Calculations on a shorted capacitor of polar (Pca21) Hf0.5Zr0.5O2 (001) between W(110) electrodes (8 cation planes thick, ordered alloy, bcc W strained to fit the film, abrupt single-domain model, polarization counted from cubic fluorite, with Al in place of all the outermost cations and 1/2 O removed for each outermost cation at its top interface, at the top electrode) with PBEsol with a finer k-mesh on r2SCAN+rVV10 geometries (remark: the same calculation in r2SCAN+rVV10 missed its lab check; includes any change in the interface's bonding) yield a Φn(P away from electrode) − Φn(P toward electrode) of 0.73 eV.
With PBEsol with a finer k-mesh on r2SCAN+rVV10 geometries, we obtain for a shorted capacitor of wurtzite AlN (0001) between Ru(0001) electrodes (8 cation planes thick, hcp Ru strained to fit the film, abrupt single-domain model, with 1/3 H added for each outermost cation at its top interface, at the bottom electrode) (remark: the same calculation in r2SCAN+rVV10 missed its lab check; sensitive to the k-mesh; includes any change in the interface's bonding) a Φn(P away from electrode) − Φn(P toward electrode) of -0.19 eV.
With PBEsol with a finer k-mesh on r2SCAN+rVV10 geometries, we obtain for tetragonal (P4mm) PbZr0.5Ti0.5O3(001) sandwiched between LaO-terminated LaNiO3(001) electrodes under short-circuit conditions (film 17 cation planes thick, (Zr,Ti)O2 termination, ordered-alloy model, LaNiO3 (cubic perovskite) strained to fit the film, abrupt monodomain interfaces) (remark: the same calculation in r2SCAN+rVV10 missed its lab check; the electrode is strained by up to 5.1%; sensitive to spin; carriers spilled into the film in r2SCAN+rVV10, so barriers and fields reflect a pinned band edge, not the interface; includes any change in the interface's bonding) a Φn(P away from electrode) − Φn(P toward electrode) of 1.64 eV.
Calculations on a short-circuited Pt(111)/Hf0.5Zr0.5O2(111)/Pt(111) capacitor with the film in the ferroelectric Pca2_1 phase (6 cation planes thick, ordered alloy, fcc Pt strained to fit the film, abrupt single-domain model, polarization counted from cubic fluorite, with 1/2 H added for each outermost cation at its top interface, at the top electrode) with RPBE on r2SCAN+rVV10 geometries (remark: the same calculation in r2SCAN+rVV10 missed its lab check; an electrode reconstructed; includes any change in the interface's bonding) yield a Φn(P away from electrode) − Φn(P toward electrode) of -0.08 eV.
With spin-polarized r2SCAN+rVV10 on geometries relaxed without spin, we obtain for a zero-bias MIM junction of FE Hf0.5Zr0.5O2(001) (Pca2_1) with Ti(0001) on both sides (8 cation monolayers, chemically ordered, hcp Ti epitaxially strained to the ferroelectric, atomically sharp interfaces, monodomain, P referenced to the Fm-3m fluorite phase) (remark: the same calculation in r2SCAN+rVV10 missed its lab check; includes any change in the interface's bonding) a Φn(P away from electrode) − Φn(P toward electrode) of 0.49 eV.
Calculations on a shorted parallel-plate capacitor made of (0001)-oriented WZ Al0.67Sc0.33N and (111)-oriented, titanium-terminated TiN electrodes (8 cation planes thick, ordered alloy with zigzag chains of the rarer cation, rock-salt TiN strained to fit the film, single domain, with Mg in place of all the outermost cations at its top interface, at the top electrode) with PBEsol on r2SCAN+rVV10 geometries (remark: the same calculation in r2SCAN+rVV10 missed its lab check; the electrode is strained by up to 5.6%; an interface reacted; includes any change in the interface's bonding) yield a Φn(P away from electrode) − Φn(P toward electrode) of 0.42 eV.
Calculations on a zero-bias MIM junction of FE Hf0.5Zr0.5O2(001) (Pca2_1) with Hf(0001) on both sides (8 cation monolayers, chemically ordered, hcp Hf epitaxially strained to the ferroelectric, atomically sharp interfaces, monodomain, P referenced to the Fm-3m fluorite phase) with RPBE on r2SCAN+rVV10 geometries (remark: the same calculation in r2SCAN+rVV10 missed its lab check; the electrode is strained by up to 5.1%; includes any change in the interface's bonding) yield a Φn(P away from electrode) − Φn(P toward electrode) of -0.55 eV.
With r2SCAN+rVV10, we obtain for a short-circuited Cr(111)/wurtzite AlN(0001)/Cr(111) capacitor (8-cation-layer monodomain film, abrupt interfaces, body-centered cubic chromium strained to match) (remark: this method missed its lab check; an electrode reconstructed; includes any change in the interface's bonding) a Φn(P away from electrode) − Φn(P toward electrode) of -0.41 eV and a λ_eff of -0.013 Å.